Calculated properties

| Formula | System | Theory | Remark | IR intensity per cell with the field normal to the surface [km/mol] |
|---|---|---|---|---|
| a-SiO2 terminated by OH at an areal density of 4.1 nm⁻² | band of the bend of OH bonded to Si (mixed with the motion of the slab's own bonds; Si-O stretch of OH bonded to Si; the 2nd highest in wavenumber of 3 such; one mode per cell) at the reacting site after the step O-H* + SiMe3Cl → O-SiMe3* + HCl, 1.5 nm² per periodic cell | r2SCAN+rVV10 | not checked against measurements; one small patch, and a learned potential made the glass; the product may have lower forms | 0.1 |
| Si(001)-2x1 with a chemisorbed H layer | band of the Si-H stretch of SiH2 bonded to two Si (the higher in wavenumber of 2 such; one mode per cell) at the reacting site before the step H* + H* → H2(g) (with one atom from each of two neighbouring top atoms that aren't dimerised (SiH-H and GeH-H); each site atom also has an outer H), 2.4 nm² per periodic cell | rev-vdW-DF2 | not checked against measurements | 8.5 |